amorphous HfO2 with 6.7 OH per nm², F atom (bonded to Ta, and to Hf of the surface; F-Ta 2.05 Å, F-surface Hf 2.15 Å) of intact adsorbed TaF5, coverage 0.84 per nm² by PBEsol ΔSCF on r2SCAN+rVV10 geometries (remark: its lab check passed, but had no case like this; one small patch, and a learned potential made the glass) => E_B(F 1s) (adsorbate-free surface E_vac = 0, calibrated to one experimental line) 690.33 eV